We ran RPBE on rescaled r2SCAN geometries on a free-standing 0.57 nm diameter [010] nanowire of Ni2Si (Pnma) (9 atoms per repeat, as Ni6Si3, 300 K, current along the wire) (remark: not checked against measurements; functionals differ widely on its moments) and found that its ratio of majority-spin to total ballistic conductance is 33 %.